zirconium(IV) selenide (ZrSe2) in P63/mmc, hexagonal by LDA (remark: doubtful) → density of states within about 0.2 eV of the Fermi energy 0.253 states/eV per atom
CsCl-type RhY, (110) slab, 9.6 Å thick film by PBE → density of states within about 0.2 eV of the Fermi energy 0.648 states/eV per atom
CuInO2 in P3m1 by revPBE+D3(BJ) → density of states within about 0.2 eV of the Fermi energy 0.426 states/eV per atom, avg. Fermi velocity vF 1.928 10⁵ m/s
dimagnesium germanide (Mg2Ge), (111)-oriented slab, ca. 11 Å thick, outermost magnesium exchanged for tin by rSCAN → density of states within about 0.2 eV of the Fermi energy 0.144 states/eV per atom
Cu2As in P4/nmm, tetragonal, (001) slab, 17.8 Å thick film by PBE+D3(BJ) → density of states within about 0.2 eV of the Fermi energy 0.410 states/eV per atom
ordered PtGe0.5Si0.5 in Pmma, orthorhombic, (100) slab, 9.8 Å thick film by r2SCAN → density of states within about 0.2 eV of the Fermi energy 0.156 states/eV per atom
CuPt3 in Pmmm, orthorhombic, (110) slab, 4.5 Å thick film by WC → density of states within about 0.2 eV of the Fermi energy 1.503 states/eV per atom
titanium(III) nitride (TiN), (110) slab, 4.5 Å thick film by LDA → density of states within about 0.2 eV of the Fermi energy 0.545 states/eV per atom